Q: What does DFT (LDA) give for CuAgB2S2Se2 (C2) (+1.6% biaxial strain in the (010) plane)?
A: The E(ε) − E(0) is 3.109 meV atom⁻¹ and the mean in-plane normal stress in the tension-positive convention is 1.928 GPa.

Q: What does mBEEF give for tetragonal ordered SrHf0.5Zr0.5O3 (#87)?
A: The hole eff. mass (directional harmonic avg.) is 2.236 m0.

Q: What does PBEsol+SOC give for tetragonal Pt3Fe (#123)?
A: The density of states within about 0.4 eV of the Fermi energy is 0.971 states/eV per atom, the max. atomic spin moment ms is 3.197 μ_B and the maximum on-site orbital magnetic moment (absolute value) is 0.038 μ_B.
When Pt3Fe (Cu3Au type, Pm-3m) is measured, the ordered moment is 3.3 μB (for Fe, atomically ordered, neutron diffraction).

Task: estimate the DFT-HSE06 result for cubic InAuPdTi (#216).
Answer: computed Eg 0.00 eV

Task: estimate the RPA@r2SCAN result for tetragonal Ta3S2 (#139).
Answer: formation energy per atom -0.77 eV atom⁻¹

Task: estimate the DFT-r2SCAN result for rhombohedral Sn2InLiO6 (#146).
Answer: effective mass of electrons 0.27 m0

Task: estimate the G0W0+BSE result for GaTaO4 (Cmmm) (+1% uniaxial strain along [100]).
Answer: binding energy of the lowest Q = 0 exciton 0.451 eV and index of refraction at 589 nm (excitons included) 2.243

Task: estimate the DFT-HSE06 result for orthorhombic Li2SiS3 (#36) (at 2 GPa).
Answer: computed Eg (direct) 4.380 eV

Task: estimate the BEEF-vdW result for In2Al2N3As (Pmm2).
Answer: density of states within about 0.2 eV of the Fermi energy 0.122 states/eV per atom

Q: What does DFT-PBEsol give for FrPb2F5 (I4/mmm)?
A: The volume per atom is 19.8 Å^3/atom.

Task: estimate the DFT-PBEsol result for tetragonal BSi2As (#122).
Answer: volume per atom 16.1 Å^3/atom

Task: estimate the SevenNet-l3i5 (machine-learned potential) result for tetragonal Ag2CuCoCa4N2 (#139) (on the lattice of Sr4CoCuAg2N2).
Answer: lowest zone-centre optic mode frequency (negative when imaginary) -119.3 cm-1

Task: estimate the DFT-PBEsol result for monoclinic SnLiCsBr4Cl2 (#5) (-3% biaxial strain in the (001) plane, other dimensions held) (remark: without LO-TO splitting).
Answer: highest optical phonon frequency at Γ 311 cm-1

Task: estimate the PET-MAD-S 1.6 (machine-learned potential) result for Pb3SnS4 (R-3m) (at 4 GPa) (remark: without LO-TO splitting).
Answer: highest optical phonon frequency at Γ 264 cm-1

Q: What does DFT-PBEsol give for tetragonal Rh2FeTa (#123) (on the lattice of TaRuRh2)?
A: The lowest zone-centre optic mode frequency (negative when imaginary) is 122.4 cm-1.

Q: What does DFT-r2SCAN give for orthorhombic AlB2PAs2 (#44)?
A: The computed Eg is 0.96 eV.

Q: What does rVV10 give for trigonal Al2Mg2S2Se3 (#164)?
A: The hole eff. mass (directional harmonic avg.) is 0.528 m0, the shear modulus (VRH average) is 21.91 GPa, the Young's modulus (Voigt–Reuss–Hill average) is 55.93 GPa, the elastic stiffness constant C11 is 97.45 GPa and the elastic stiffness constant C12 is 33.65 GPa.

Q: What does PET-MAD-S 1.6 (machine-learned potential) give for monoclinic Cu2SrSiSe2Te2 (#5) (remark: without LO-TO splitting)?
A: The highest optical phonon frequency at Γ is 406 cm-1.

Q: What does MACE-MPA-0 (machine-learned potential) give for orthorhombic Ir2Ti (#65)?
A: The lowest zone-centre optic mode frequency (negative when imaginary) is 86.46 cm-1.

Q: What does DFT-PBEsol give for triclinic AlPS3Se (#1) (+0.8% biaxial strain in the (001) plane)?
A: The volume per atom is 23.0 Å^3/atom.

Q: What does DFT-PBEsol give for rhombohedral CaSb2ZrO6 (#146)?
A: The volume per atom is 15.9 Å^3/atom.

Q: What does DFT (LDA) give for tetragonal YLa2Al (#123)?
A: The density of states within about 0.2 eV of the Fermi energy is 1.318 states/eV per atom and the ⟨vF⟩ is 3.031 10⁵ m/s.

Task: estimate the HISS result for SrZnGa2Sn (Imm2).
Answer: density of states within about 0.2 eV of the Fermi energy 0.145 states/eV per atom

Q: What does DFT-PBEsol give for monoclinic InAg3Sr2 (#8) (at 1 GPa)?
A: The lowest zone-centre optic mode frequency (negative when imaginary) is 63.13 cm-1.